DFT results

crystal, functional, ΔH_f [eV atom⁻¹], lab value
tetragonal indium monotelluride, DFT-r2SCAN, -0.4, formation enthalpy -17.2 kcal/mol (298 K)